Calculated properties

When TiWO5 (space group Amm2) (+4.5% uniaxial strain along [001]) is calculated with DFT-r2SCAN, the V/N is 13 Å³ per atom.